{"compound": "bare Co(0001)", "system": "surface Co atom (bonded to H and 9 Co, and to C of the adsorbate; 0.1 Å above the adsorbate-free surface's top heavy atom) beside reacted RuCp2 (split into C10H9Ru (on Co) and H (on Co)), coverage 1.19 per nm²", "method": "PBEsol ΔSCF on r²SCAN+rVV10 geometries", "remark": "its lab check passed, but had no case like this; its calibration, in a metal, may not carry over; other products may be lower; about the mean of a spin-split line", "Co 2p3/2 binding energy (referenced to the Fermi level, calibrated to one measured line) [eV]": 778.13}
{"compound": "adsorbate-free CoSi2(111) cut to expose an intact Si-Co-Si sandwich layer", "system": "surface Co atom (bonded to 7 Si, and to C of the adsorbate; 0.3 Å below the adsorbate-free surface's top heavy atom) beside reacted W(CO)6 (split into C5O5W (on Co and Si) and CO (on Co)), coverage 0.91 per nm²", "method": "PBEsol ΔSCF on r²SCAN+rVV10 geometries", "remark": "its lab check passed, but had no case like this; its calibration, in a metal, may not carry over; other products may be lower", "Co 2p3/2 binding energy (referenced to the Fermi level, calibrated to one measured line) [eV]": 779.10}